Simulation summary

1. hafnium vanadium nitride HfVN2 [P-6m2, No. 187]: vdW-DF-cx calculated energy gap 0.00 eV